Simulation summary

Rh3Au2Al4 (I4/mmm); r²SCAN; compression modulus 178 GPa